First-principles data

## Ag2MnSnS4 (space group I-4)
HSE06 hybrid DFT results
magnetic moment per atom: 0.00 μB/atom

## Co3IrNi2 (space group P2/m, #10)
r2SCAN+rVV10 results
magnetic moment per atom: 1.26 μB/atom

## gadolinium orthoniobate (GdNbO4) (space group I41/a, #88)
GGA-PBEsol results
magnetic moment per atom: 1.17 μB/atom

## Mn3Ge (space group Pm-3m, #221)
DFT-LDA results
magnetic moment per atom: 1.18 μB/atom
experiment: Mn3Ge (D0_22, I4/mmm): saturation moment per atom = 0.23 μB (298 K, composition Mn3.4Ge)

## CuZnS2O8 (space group C2/m), +1.5% biaxial strain in the (001) plane
HSE06 hybrid DFT results
magnetic moment per atom: 0.08 μB/atom

## CoCu2 (space group P-3m1, #164)
DFT-LDA results
magnetic moment per atom: 0.47 μB/atom

## U2O2Cl5 (space group Cmmm, #65)
TASK results
magnetic moment per atom: 0.33 μB/atom

## NbCoCu4 (space group F-43m), on the lattice of NbIrCu4
r2SCAN meta-GGA results
magnetic moment per atom: 0.11 μB/atom